r2SCAN+rVV10 gives Lu₂Y₂C₃ (space group C2) a formation energy of -0.47 eV atom⁻¹.